{"compound": "Pd6NiSn", "space_group": "P4/mmm", "method": "PET-OMat-S (machine-learned potential)", "compression modulus [GPa]": 155}